Relaxed structures from a DFT study of these cases:
- an O vacancy with added F near the interface of amorphous ZrO2 on amorphous SiO2
- an O vacancy near the interface of amorphous ZrO2 on amorphous SiO2

They can include metastable forms and reference structures, such as a clean host or a free molecule. Learned potentials proposed many of the starting structures, and made any amorphous part.

A periodic cell (O149Si35Zr40), relaxed in r2SCAN:
224
Lattice="11 0 0 0 11 0 0 0 24.5741" pbc="T T T"
O 6.973 3.643 0.116
Zr 8.007 7.348 0.067
Si 7.93 2.308 0.19
Zr 3.227 10.735 0.254
O 1.17 3.232 0.543
O 0.66 8.638 0.473
O 6.977 1.187 0.934
Zr 4.265 7.547 0.925
O 9.262 2.736 1.042
Zr 10.575 4.616 1.119
O 6.191 7.986 1.243
O 1.508 0.247 1.266
O 8.685 5.722 1.263
Zr 10.719 10.284 1.299
O 8.954 8.632 1.452
Zr 7.2 10.033 1.539
O 3.884 0.82 1.905
O 8.995 0.09 2.033
O 3.307 9.202 1.952
Zr 2.158 2.098 2.122
O 0.509 5.928 2.32
O 4.1 3.279 2.502
O 3.342 6.622 2.479
Zr 5.587 1.886 2.744
Zr 7.755 4.927 2.919
O 0.173 1.537 3.009
O 7.316 2.934 2.954
O 0.166 9.106 3.003
O 5.737 10.731 2.982
Zr 9.22 1.877 3.14
O 9.715 4.13 3.165
Zr 1.619 7.636 3.283
O 1.598 3.594 3.408
O 7.512 9.175 3.399
O 5.829 5.41 3.472
Zr 9.301 8.28 3.539
Zr 3.646 10.405 3.599
Zr 3.822 4.963 3.682
O 2.531 1.023 4.011
O 8.183 6.578 4.05
O 8.161 0.587 4.442
Zr 0.251 5.013 4.352
O 10.88 7.147 4.577
O 2.762 8.686 4.554
O 5.327 1.617 4.709
O 2.113 5.967 4.658
Zr 6.615 10.16 4.948
Zr 1.062 1.987 5.087
O 9.917 2.381 5.203
O 3.71 3.757 5.36
O 7.41 4.347 5.366
O 6.094 8.195 5.449
O 4.592 10.187 5.38
Zr 6.538 6.222 5.468
O 9.176 9.007 5.487
O 4.464 6.199 5.591
O 0.255 0.203 5.748
O 1.107 3.871 5.883
O 9.972 5.296 5.946
Zr 9.237 0.315 6.166
Zr 4.14 8.262 6.241
Zr 4.289 2.069 6.403
Zr 8.858 3.687 6.492
Zr 9.944 7.337 6.499
Zr 2.641 5.08 6.655
O 2.276 1.45 6.769
O 7.294 10.638 6.813
O 7.947 6.709 7.002
O 8.394 1.854 7.236
O 0.391 8.528 7.189
O 2.77 9.373 7.487
O 5.842 2.872 7.579
Zr 1.109 10.663 7.555
O 0.912 5.901 7.711
O 3.289 6.795 7.714
O 4.868 0.578 7.753
O 3.301 3.669 8.005
O 5.128 8.586 8.038
O 9.972 10.656 7.979
Zr 6.828 1.024 8.309
O 5.718 5.692 8.299
O 0.33 3.193 8.371
O 8.916 4.399 8.422
Zr 1.666 7.727 8.559
Zr 7.721 6.032 8.943
Zr 4.132 10.148 9.047
O 2.562 0.345 9.133
O 9.726 6.848 9.131
Zr 5.059 3.873 9.226
Zr 1.832 2.224 9.264
Zr 10.854 4.84 9.26
Zr 4.808 7.169 9.548
O 6.271 10.454 9.673
O 8.536 1.351 9.807
O 0.531 9.242 9.757
Zr 10.248 0.118 9.887
O 6.908 7.584 9.898
O 3.193 8.383 9.874
O 6.1 2.188 10.049
O 1.049 6.507 10.233
O 6.855 4.595 10.275
O 3.708 2.668 10.361
O 3.822 5.556 10.483
O 0.472 1.51 10.802
O 1.298 4.002 10.82
Zr 10.457 7.817 10.818
O 9.181 9.453 10.826
Zr 7.926 2.963 10.877
O 9.67 4.023 10.948
Zr 7.168 9.316 11.016
O 5.178 8.389 11.421
O 4.124 10.729 11.4
Zr 4.757 1.647 11.672
Zr 2.191 5.627 11.784
O 8.934 6.743 11.766
Zr 10.981 2.917 12.173
Si 4.287 9.385 12.318
O 7.313 10.911 12.306
O 9.017 2.001 12.549
O 6.558 2.341 12.614
O 0.651 7.144 12.574
O 3.304 2.093 12.91
O 2.95 8.791 12.992
Si 7.684 1.23 13.131
O 7.278 8.198 13.079
Si 8.428 7.03 13.244
O 0.941 4.399 13.421
O 3.373 6.049 13.386
O 5.235 9.771 13.616
O 0.672 1.784 13.654
Si 2.215 1.56 13.981
O 7.812 5.799 14.098
Si 0.194 7.466 14.113
O 9.602 7.757 14.094
O 2.406 10.982 14.141
Si 6.244 8.687 14.28
Si 2.365 9.424 14.383
O 5.439 7.344 14.64
O 0.898 8.819 14.62
O 7.684 0.956 14.714
Si 4.334 6.12 14.664
O 9.704 4.197 14.763
O 5.054 4.663 14.831
Si 0.29 4.647 14.919
O 0.473 6.245 15.129
O 2.643 2.292 15.339
Si 8.353 4.904 15.352
O 7.207 9.406 15.369
O 3.248 9.146 15.698
O 7.222 3.876 15.907
Si 7.825 10.843 15.88
O 3.593 6.36 16.1
Si 5.605 3.898 16.158
O 0.751 3.943 16.294
O 5.002 2.405 16.401
O 9.362 10.867 16.4
O 8.779 5.872 16.577
Si 3.46 1.971 16.68
O 3.275 0.428 17.07
O 0.418 1.389 17.111
Si 3.458 9.84 17.139
O 6.967 0.236 17.184
Si 1.016 2.876 17.494
O 5.057 4.693 17.476
Si 4.35 6.162 17.523
O 4.97 9.628 17.581
Si 10.105 0.594 17.659
O 5.624 7.13 17.732
O 2.616 2.813 17.786
Si 8.981 5.766 18.179
O 2.525 9.094 18.217
Si 6.259 10.268 18.256
O 9.21 1.713 18.439
O 8.865 4.236 18.642
O 10.354 6.487 18.613
O 3.291 6.53 18.687
O 7.149 8.987 18.703
O 10.405 10.475 18.787
O 0.277 3.298 18.876
O 7.837 6.503 18.995
Si 6.598 7.483 18.969
Si 9.718 3.028 19.254
Si 2.68 7.912 19.32
O 5.932 0.132 19.568
O 1.25 7.615 19.922
Si 10.721 7.183 20.03
Si 9.854 10.127 20.28
O 5.898 7.246 20.399
O 9.862 8.516 20.386
O 3.624 8.437 20.538
O 8.364 10.687 20.573
Si 6.931 0.394 20.809
O 9.512 2.883 20.858
O 7.088 1.986 20.956
O 10.502 6.101 21.223
O 10.832 10.859 21.345
Si 4.676 7.553 21.407
Si 8.2 2.787 21.812
O 3.898 6.222 21.897
O 6.215 10.822 22.13
O 7.647 4.252 22.196
O 5.326 8.396 22.639
O 1.002 7.485 22.741
Si 0.342 0.294 22.81
O 0.905 1.83 22.786
Si 10.653 6.529 22.789
O 2.507 4.062 22.939
O 5.098 4.152 22.935
Si 3.781 5.091 23.078
O 1.633 10.244 23.128
O 8.402 1.988 23.224
O 9.377 7.383 23.247
Si 6.069 9.702 23.259
Si 6.587 4.571 23.393
Si 1.908 2.75 23.696
Si 1.518 8.646 23.707
O 10.799 5.308 23.843
O 6.675 6.109 23.792
O 7.471 9.357 23.992
O 10.327 10.994 24.002
O 3.096 8.598 24.082
O 3.049 1.737 24.252
O 3.798 5.883 24.478
O 5.209 10.258 24.526

A periodic cell (O149Si35Zr40, charge +1, net moment 1 μB), relaxed in r2SCAN:
224
Lattice="11 0 0 0 11 0 0 0 24.5741" pbc="T T T"
O 6.965 3.72 0.059
Zr 7.987 7.386 0.078
Si 7.931 2.408 0.152
Zr 3.234 10.816 0.22
O 0.651 8.746 0.483
O 1.132 3.303 0.553
O 6.991 1.297 0.94
Zr 4.269 7.62 0.893
O 9.248 2.839 1.034
Zr 10.565 4.697 1.145
O 6.184 8.045 1.192
O 1.561 0.312 1.269
Zr 10.734 10.409 1.303
O 8.985 8.768 1.362
O 8.665 5.932 1.512
Zr 7.209 10.118 1.467
O 3.942 0.904 1.876
O 8.98 0.171 2.028
O 3.292 9.259 1.97
Zr 2.205 2.171 2.068
O 0.618 5.953 2.288
O 4.17 3.391 2.515
O 3.441 6.723 2.525
Zr 5.648 1.977 2.731
O 0.172 1.587 2.944
O 7.346 3.074 3.012
O 0.172 9.188 2.975
O 5.79 10.795 2.964
Zr 9.219 1.958 3.104
O 9.791 4.19 3.212
Zr 7.844 5.06 3.224
Zr 1.662 7.743 3.256
O 7.47 9.094 3.278
O 1.62 3.598 3.417
Zr 9.313 8.301 3.379
Zr 3.699 10.488 3.551
Zr 3.942 5.07 3.703
O 5.923 5.509 3.727
O 2.546 1.069 3.955
Zr 0.362 5.077 4.34
O 8.115 0.643 4.383
O 8.341 6.686 4.398
O 10.922 7.199 4.436
O 2.686 8.824 4.621
O 5.324 1.686 4.689
O 2.186 6.042 4.667
Zr 6.69 10.066 4.866
Zr 1.101 2.049 5.001
O 9.967 2.375 5.191
O 9.156 9.158 5.301
O 4.679 10.167 5.296
O 3.843 3.849 5.387
O 7.61 4.431 5.545
O 0.249 0.192 5.581
O 6.14 8.151 5.551
O 4.438 6.289 5.706
O 1.238 3.902 5.85
Zr 6.54 6.188 5.87
O 10.149 5.37 6.015
Zr 9.206 0.396 6.065
Zr 9.8 7.39 6.25
Zr 4.138 8.353 6.239
Zr 4.41 2.143 6.407
Zr 9.105 3.68 6.643
Zr 2.754 5.163 6.641
O 2.35 1.479 6.718
O 7.312 10.64 6.758
O 0.384 8.313 7.142
O 8.405 1.866 7.214
O 8.093 6.854 7.187
Zr 0.933 10.356 7.228
O 4.829 0.542 7.669
O 5.928 2.819 7.716
O 2.679 9.444 7.706
O 3.321 6.905 7.783
O 9.935 10.531 7.847
O 1.145 5.681 7.89
O 3.428 3.69 8.022
O 5.07 8.819 7.983
O 0.115 3.061 8.069
O 5.946 5.753 8.097
Zr 6.817 0.92 8.232
O 8.956 4.375 8.545
Zr 1.899 2.253 8.719
Zr 1.569 7.557 8.682
O 1.029 0.428 8.936
Zr 4.075 10.296 9.126
Zr 5.22 4.102 9.232
Zr 7.956 6.146 9.163
Zr 10.963 4.653 9.292
O 9.959 6.686 9.286
Zr 4.906 7.324 9.387
O 6.161 10.549 9.715
O 8.333 1.213 9.758
O 3.416 1.314 9.769
O 6.892 7.712 9.8
O 0.428 8.992 9.917
Zr 10.175 10.87 9.897
O 3.052 8.16 10.129
O 7.015 4.648 10.215
O 1.427 3.486 10.32
O 4.083 5.563 10.395
O 1.151 6.314 10.386
O 5.717 2.564 10.516
Zr 8.095 2.962 10.776
O 9.096 9.296 10.837
O 9.899 3.879 11.037
Zr 10.461 7.637 11.046
Zr 7.091 9.381 11.076
O 10.677 1.166 11.225
O 5.142 8.236 11.545
O 4.11 10.586 11.496
Zr 4.268 1.627 11.637
O 8.693 6.523 11.562
Zr 2.801 6.688 11.641
Zr 0.41 2.844 12.09
O 7.279 10.85 12.367
Si 4.364 9.319 12.45
O 2.521 2.139 12.559
O 7.883 2.41 12.628
O 0.868 7.149 12.614
O 2.959 8.683 13.001
Si 8.344 6.866 13.094
O 7.252 8.088 13.071
O 5.469 1.536 13.198
Si 7.048 1.17 13.275
O 3.546 6.13 13.414
O 0.683 4.312 13.495
O 9.675 7.671 13.605
O 0.394 1.725 13.828
O 5.264 9.622 13.766
Si 1.946 1.472 13.985
O 2.312 10.905 13.963
O 7.865 5.71 14.092
Si 0.204 7.379 14.088
Si 6.34 8.567 14.378
Si 2.287 9.372 14.369
O 0.833 8.756 14.64
O 7.537 0.881 14.785
Si 4.394 6.092 14.773
O 5.587 7.229 14.838
O 4.984 4.587 14.913
Si 0.151 4.562 14.989
O 9.595 4.087 15.095
O 2.759 2.163 15.173
O 0.272 6.2 15.157
O 7.353 9.297 15.396
Si 8.274 4.91 15.471
O 3.209 9.115 15.642
Si 7.865 10.784 15.903
O 7.141 3.913 16.048
O 3.58 6.362 16.16
Si 5.537 3.844 16.253
O 0.832 3.932 16.309
O 9.421 10.879 16.345
O 5.01 2.323 16.442
Si 3.461 1.881 16.6
O 8.609 6.023 16.609
O 3.228 0.352 17.009
O 0.449 1.372 17.097
Si 3.472 9.779 17.092
O 7.08 0.101 17.271
Si 1.043 2.852 17.497
O 5.006 9.595 17.467
Si 10.115 0.605 17.627
O 4.937 4.62 17.556
Si 4.261 6.096 17.616
O 2.645 2.745 17.7
O 5.524 7.058 17.902
Si 8.939 5.835 18.187
O 2.555 9.027 18.172
Si 6.246 10.186 18.282
O 9.226 1.742 18.388
O 8.971 4.273 18.526
O 10.287 6.613 18.611
O 3.161 6.455 18.746
O 7.059 8.901 18.839
O 10.378 10.495 18.78
O 0.329 3.259 18.897
O 7.784 6.415 19.114
Si 6.539 7.392 19.105
Si 9.743 3.049 19.205
Si 2.643 7.896 19.327
O 5.862 0.108 19.547
Si 10.675 7.266 20.042
O 1.202 7.719 19.951
Si 9.811 10.191 20.274
O 9.812 8.585 20.433
O 3.638 8.447 20.497
O 8.317 10.749 20.537
O 5.879 7.15 20.552
Si 6.87 0.425 20.77
O 9.461 2.928 20.801
O 7.025 2.016 20.932
O 10.475 6.171 21.233
O 10.775 10.942 21.343
Si 4.622 7.579 21.452
Si 8.153 2.83 21.757
O 3.77 6.309 21.961
O 7.589 4.295 22.124
O 6.17 10.856 22.107
O 5.255 8.448 22.681
Si 0.316 0.374 22.792
O 0.891 1.906 22.771
Si 10.611 6.608 22.794
O 0.975 7.543 22.774
O 5.052 4.238 22.919
O 2.451 4.146 22.962
Si 3.73 5.157 23.11
O 1.61 10.322 23.109
O 8.394 2.063 23.189
O 9.343 7.474 23.248
Si 6.044 9.749 23.244
Si 6.56 4.632 23.338
Si 1.863 2.828 23.698
Si 1.49 8.73 23.708
O 6.689 6.164 23.756
O 10.704 5.393 23.875
O 10.328 0.105 24.015
O 7.453 9.407 23.963
O 3.071 8.69 24.088
O 3.018 1.842 24.285
O 3.781 5.927 24.526
O 5.221 10.332 24.535

A periodic cell (O149Si35Zr40), relaxed in r2SCAN:
224
Lattice="11 0 0 0 11 0 0 0 24.5741" pbc="T T T"
O 7.015 3.681 0.055
Zr 8.046 7.349 0.1
Si 7.997 2.377 0.163
Zr 3.275 10.769 0.226
O 1.2 3.279 0.547
O 0.724 8.701 0.469
O 7.046 1.252 0.91
Zr 4.327 7.593 0.898
O 9.307 2.808 1.051
Zr 10.608 4.666 1.162
O 6.248 7.997 1.22
O 1.593 0.283 1.266
Zr 10.782 10.345 1.295
O 9.045 8.716 1.392
O 8.71 5.841 1.462
Zr 7.274 10.082 1.482
O 3.976 0.868 1.869
O 3.357 9.242 1.944
O 9.044 0.146 2.022
Zr 2.245 2.14 2.078
O 0.624 5.933 2.319
O 4.192 3.361 2.473
O 3.463 6.691 2.498
Zr 5.687 1.95 2.674
O 5.859 10.777 2.935
O 0.236 1.587 2.959
O 7.395 3.021 2.986
O 0.233 9.145 2.979
Zr 9.284 1.93 3.123
O 9.826 4.16 3.232
Zr 7.863 5.017 3.191
Zr 1.724 7.709 3.282
O 7.551 9.093 3.309
O 1.686 3.593 3.439
Zr 9.379 8.268 3.436
Zr 3.752 10.46 3.553
Zr 3.941 5.021 3.686
O 5.932 5.48 3.693
O 2.601 1.05 3.965
O 8.377 6.639 4.32
O 8.21 0.612 4.404
Zr 0.381 5.062 4.376
O 10.973 7.177 4.508
O 5.372 1.679 4.62
O 2.76 8.807 4.582
O 2.219 6.016 4.658
Zr 6.755 10.077 4.874
Zr 1.167 2.054 5.024
O 10.032 2.369 5.21
O 4.761 10.164 5.265
O 3.907 3.877 5.378
O 9.268 9.11 5.35
O 7.624 4.411 5.48
O 0.336 0.185 5.61
O 6.219 8.165 5.562
O 4.459 6.331 5.715
Zr 6.54 6.192 5.802
O 1.275 3.914 5.889
Zr 9.293 0.366 6.101
O 10.187 5.351 6.085
Zr 4.23 8.39 6.322
Zr 4.479 2.136 6.353
Zr 9.909 7.375 6.352
Zr 9.066 3.658 6.61
O 2.434 1.592 6.696
Zr 2.8 5.189 6.678
O 7.383 10.615 6.77
O 8.088 6.85 7.108
O 8.491 1.822 7.236
O 0.571 8.174 7.217
Zr 1.032 10.209 7.18
O 2.938 9.725 7.337
O 4.934 0.54 7.597
O 6.053 2.777 7.574
O 3.317 6.918 7.826
O 9.992 10.424 7.829
O 3.511 3.671 7.968
O 5.926 5.705 8.047
O 1.259 5.567 8.072
O 5.132 8.701 8.116
O 0.117 3.001 8.2
Zr 6.869 0.897 8.254
O 8.905 4.333 8.499
Zr 1.932 2.278 8.657
O 1.173 0.37 8.815
Zr 7.825 6.14 9.04
Zr 1.63 7.472 9.011
Zr 5.339 3.966 9.141
Zr 4.075 10.336 9.062
O 9.822 6.651 9.239
Zr 10.863 4.687 9.294
Zr 4.678 7.205 9.528
O 8.434 1.133 9.747
O 3.498 1.41 9.691
O 3.097 8.682 9.745
O 6.102 10.516 9.733
Zr 10.239 10.8 9.831
O 0.396 8.984 9.888
O 6.802 7.557 9.964
O 7.041 4.606 10.197
O 5.933 2.34 10.335
O 1.573 3.683 10.428
O 4.181 5.123 10.398
O 0.878 6.262 10.586
Zr 8.086 2.892 10.727
O 9.017 9.333 10.773
O 9.909 3.804 11.003
O 10.936 1.116 11.095
Zr 10.321 7.669 11.06
Zr 7.009 9.329 11.1
Zr 2.562 5.447 11.537
O 5.005 8.312 11.464
O 3.93 10.629 11.506
Zr 4.309 1.596 11.579
O 8.781 6.623 11.917
Zr 0.398 2.794 12.03
O 7.24 10.853 12.342
Si 4.136 9.29 12.411
O 2.552 2.1 12.528
O 7.979 2.373 12.599
O 0.375 7.561 12.729
O 5.514 1.653 13.13
O 7.158 8.179 13.122
O 2.816 8.706 13.133
Si 7.065 1.183 13.233
O 0.86 4.455 13.287
O 3.468 5.97 13.263
Si 8.27 6.99 13.384
O 5.123 9.706 13.659
O 0.403 1.88 13.835
Si 1.949 1.517 13.975
O 2.162 10.945 14.086
O 7.612 5.778 14.213
Si 10.987 7.568 14.286
O 9.371 7.731 14.322
Si 6.136 8.654 14.342
Si 2.209 9.402 14.482
Si 4.295 6.053 14.636
O 9.597 4.218 14.695
O 5.361 7.298 14.689
O 7.508 0.9 14.758
Si 0.187 4.646 14.765
O 5.009 4.603 14.857
O 0.769 8.833 14.92
O 2.793 2.234 15.123
O 0.367 6.229 15.091
Si 8.28 4.86 15.382
O 7.069 9.367 15.453
O 3.203 9.211 15.737
Si 7.692 10.82 15.922
O 7.176 3.832 15.988
O 3.495 6.311 16.045
O 0.704 3.887 16.101
Si 5.562 3.882 16.206
O 9.238 10.842 16.426
O 4.968 2.396 16.477
Si 3.414 1.976 16.589
O 8.765 5.809 16.602
O 0.329 1.386 17.034
O 3.152 0.467 17.055
O 6.851 0.242 17.23
Si 3.347 9.889 17.19
Si 0.92 2.894 17.352
O 4.998 4.726 17.489
Si 4.275 6.187 17.47
Si 10.03 0.598 17.629
O 2.521 2.857 17.614
O 5.546 7.177 17.658
O 4.818 9.683 17.751
Si 8.917 5.761 18.201
O 2.374 9.14 18.236
Si 6.161 10.305 18.328
O 9.156 1.732 18.415
O 3.23 6.59 18.637
O 0.205 3.358 18.734
O 8.763 4.256 18.736
O 10.288 6.479 18.653
O 7.055 9.016 18.732
O 10.38 10.514 18.782
O 7.76 6.545 18.946
Si 6.508 7.502 18.914
Si 9.685 3.044 19.216
Si 2.611 7.945 19.309
O 5.903 0.181 19.647
Si 10.677 7.189 20.05
O 1.214 7.586 19.952
O 5.806 7.223 20.338
Si 9.852 10.157 20.277
O 9.85 8.546 20.395
O 3.567 8.479 20.521
O 8.365 10.713 20.59
Si 6.949 0.444 20.841
O 9.582 2.873 20.833
O 7.133 2.033 20.973
O 10.467 6.129 21.267
O 10.844 10.884 21.341
Si 4.636 7.599 21.371
Si 8.275 2.825 21.793
O 3.86 6.29 21.916
O 7.715 4.294 22.157
O 6.256 10.907 22.192
O 5.345 8.452 22.572
Si 0.38 0.334 22.79
O 0.955 1.868 22.774
Si 10.659 6.578 22.817
O 1.031 7.501 22.759
O 5.14 4.222 22.878
O 2.538 4.111 22.951
Si 3.814 5.14 23.073
O 1.675 10.283 23.105
O 8.504 2.047 23.214
Si 6.103 9.72 23.244
Si 6.638 4.612 23.336
O 9.412 7.466 23.281
Si 1.935 2.798 23.695
Si 1.559 8.683 23.691
O 6.747 6.144 23.753
O 10.768 5.363 23.89
O 10.388 0.052 24.006
O 7.502 9.36 23.975
O 3.141 8.638 24.06
O 3.081 1.798 24.274
O 3.864 5.91 24.489
O 5.256 10.25 24.542

A periodic cell (O149Si35Zr40), relaxed in r2SCAN:
224
Lattice="11 0 0 0 11 0 0 0 24.5741" pbc="T T T"
O 6.962 3.702 0.061
Zr 8.007 7.368 0.1
Si 7.935 2.393 0.163
Zr 3.244 10.822 0.212
O 1.155 3.293 0.543
O 0.633 8.763 0.471
O 6.988 1.279 0.935
Zr 4.273 7.632 0.896
O 9.25 2.822 1.041
O 1.57 0.316 1.237
Zr 10.572 4.679 1.162
O 6.196 8.022 1.201
Zr 10.741 10.419 1.325
O 8.99 8.746 1.384
O 8.676 5.897 1.51
Zr 7.213 10.092 1.491
O 3.945 0.896 1.868
O 8.971 0.156 2.031
O 3.297 9.257 1.986
Zr 2.204 2.159 2.072
O 0.614 5.94 2.296
O 4.163 3.387 2.494
O 3.446 6.717 2.511
Zr 5.645 1.966 2.701
O 0.16 1.537 2.921
O 7.346 3.054 3.011
O 0.19 9.176 2.979
O 5.801 10.772 2.958
Zr 9.214 1.934 3.124
O 9.798 4.167 3.222
Zr 7.854 5.04 3.243
Zr 1.687 7.736 3.289
O 7.478 9.072 3.303
O 1.589 3.567 3.406
Zr 9.329 8.29 3.407
Zr 3.727 10.48 3.566
Zr 3.956 5.062 3.699
O 5.932 5.504 3.725
O 2.534 1.041 3.939
O 8.131 0.619 4.395
Zr 0.368 5.062 4.355
O 8.363 6.668 4.395
O 10.936 7.188 4.46
O 5.29 1.646 4.635
O 2.198 6.021 4.647
O 2.715 8.808 4.644
Zr 6.711 10.053 4.902
Zr 1.098 2.022 5.005
O 9.969 2.361 5.195
O 9.16 9.128 5.324
O 4.699 10.153 5.318
O 3.857 3.835 5.354
O 7.632 4.417 5.522
O 0.242 0.173 5.566
O 6.165 8.139 5.616
O 4.441 6.289 5.699
O 1.258 3.886 5.839
Zr 6.537 6.157 5.886
O 10.163 5.354 6.041
Zr 9.201 0.373 6.108
Zr 9.82 7.374 6.281
Zr 4.178 8.353 6.302
Zr 4.409 2.11 6.377
Zr 9.118 3.655 6.647
Zr 2.781 5.146 6.647
O 2.337 1.447 6.692
O 7.316 10.642 6.769
O 0.433 8.296 7.114
O 8.407 1.859 7.234
O 8.095 6.789 7.185
Zr 0.971 10.361 7.215
O 5.909 2.789 7.569
O 4.839 0.491 7.671
O 2.72 9.456 7.715
O 3.359 6.875 7.79
O 9.982 10.482 7.827
O 1.168 5.691 7.888
O 0.094 3.081 8.026
O 3.428 3.671 7.971
O 5.92 5.753 8.121
O 5.063 8.766 8.098
Zr 6.807 0.975 8.306
O 8.898 4.271 8.58
Zr 1.909 2.292 8.701
Zr 1.617 7.573 8.675
O 1.048 0.454 8.907
Zr 7.888 6.045 9.14
Zr 4.113 10.348 9.164
Zr 5.237 3.901 9.304
Zr 10.954 4.654 9.275
O 9.889 6.621 9.276
Zr 4.923 7.184 9.404
O 3.443 1.331 9.649
O 8.476 1.065 9.702
O 6.178 10.444 9.677
O 0.455 8.976 9.844
O 6.916 7.612 9.878
Zr 10.226 10.861 9.887
O 6.111 2.186 10.125
O 3.097 8.178 10.102
O 1.406 3.506 10.286
O 6.972 4.582 10.296
O 1.144 6.349 10.383
O 4.048 5.667 10.544
Zr 8.171 2.883 10.663
O 9.152 9.292 10.859
O 9.926 3.917 11.008
Zr 10.445 7.618 10.982
Zr 7.136 9.367 11.067
O 10.726 1.18 11.208
O 4.068 10.713 11.405
Zr 4.279 1.889 11.512
O 5.162 8.386 11.468
O 8.795 6.576 11.748
Zr 2.761 6.738 11.671
Zr 0.403 2.866 12.079
O 7.247 10.868 12.335
Si 4.338 9.456 12.358
O 2.506 2.162 12.524
O 8.035 2.378 12.537
O 0.721 7.227 12.634
O 2.957 8.747 12.934
O 5.547 1.772 13.028
O 7.227 8.145 13.089
Si 7.067 1.237 13.182
Si 8.346 6.945 13.239
O 0.672 4.33 13.493
O 3.433 6.193 13.485
O 5.212 9.733 13.705
O 0.394 1.737 13.817
Si 1.951 1.495 13.944
O 9.578 7.72 13.964
O 2.332 10.933 13.961
O 7.759 5.776 14.175
Si 0.158 7.432 14.156
Si 6.262 8.663 14.339
Si 2.312 9.397 14.342
O 7.471 0.958 14.73
O 0.869 8.789 14.665
Si 4.343 6.165 14.798
O 5.494 7.339 14.807
O 4.976 4.675 14.941
Si 0.148 4.598 14.983
O 2.747 2.194 15.146
O 9.573 4.172 15.079
O 0.356 6.219 15.181
O 7.245 9.391 15.387
Si 8.244 4.958 15.504
O 3.237 9.134 15.62
Si 7.772 10.874 15.869
O 7.126 3.942 16.087
O 3.574 6.416 16.216
O 0.788 3.921 16.304
Si 5.518 3.89 16.261
O 9.323 10.934 16.345
O 4.984 2.37 16.42
Si 3.443 1.905 16.568
O 8.605 6.04 16.666
O 3.243 0.369 16.975
O 0.404 1.364 17.1
Si 3.457 9.792 17.079
O 6.966 0.2 17.23
Si 1.009 2.843 17.484
O 4.969 9.579 17.527
Si 10.056 0.619 17.624
O 4.913 4.634 17.585
Si 4.293 6.133 17.643
O 2.611 2.736 17.685
O 5.604 7.046 17.876
Si 8.953 5.851 18.233
O 2.525 9.058 18.166
Si 6.228 10.226 18.264
O 9.185 1.76 18.4
O 8.938 4.294 18.598
O 10.329 6.593 18.633
O 3.23 6.522 18.797
O 7.108 8.957 18.758
O 10.322 10.502 18.771
O 0.306 3.256 18.891
Si 6.586 7.456 19.081
Si 9.726 3.053 19.224
O 7.839 6.492 19.176
Si 2.652 7.95 19.344
O 5.861 0.102 19.567
O 1.217 7.733 19.968
Si 10.695 7.265 20.061
Si 9.801 10.189 20.28
O 9.825 8.584 20.439
O 5.886 7.271 20.517
O 3.619 8.512 20.534
O 8.305 10.727 20.574
Si 6.863 0.412 20.795
O 9.468 2.905 20.821
O 7.024 2.003 20.95
O 10.495 6.169 21.248
O 10.769 10.951 21.339
Si 4.625 7.617 21.445
Si 8.157 2.814 21.772
O 3.805 6.31 21.92
O 7.597 4.282 22.131
O 6.156 10.846 22.13
O 5.255 8.436 22.708
Si 0.316 0.378 22.793
O 0.899 1.908 22.762
Si 10.627 6.599 22.814
O 0.993 7.531 22.788
O 2.465 4.152 22.947
O 5.061 4.243 22.915
Si 3.742 5.171 23.087
O 1.607 10.321 23.089
O 8.397 2.046 23.2
Si 6.569 4.625 23.345
O 9.359 7.465 23.262
Si 6.054 9.733 23.268
Si 1.882 2.827 23.685
Si 1.486 8.74 23.709
O 6.71 6.154 23.759
O 10.717 5.379 23.886
O 10.338 0.113 24.024
O 7.467 9.39 23.973
O 3.065 8.706 24.097
O 3.046 1.832 24.241
O 3.784 5.955 24.493
O 5.231 10.303 24.563
